Computed values

## Co8AgPd (space group C2/m)
PBEsol results
average distance d<sub>avg</sub> from Pd to the 12 nearest atoms: 2.618 Å
average distance d<sub>avg</sub> from Ag to the 12 nearest atoms: 2.622 Å

## Pt8Pd3Au (space group C2/m)
PBEsol results
average distance d<sub>avg</sub> from Pd to the 12 nearest atoms: 2.771 Å
average distance d<sub>avg</sub> from Au to the 12 nearest atoms: 2.779 Å